Simulation summary

| formula | symmetry | case | functional | tensile surface stress averaged over directions [N/m] |
|---|---|---|---|---|
| NiF3 | R-3 | (01-12) surface, ending in F over 2 F | r2SCAN+U | 0.7 |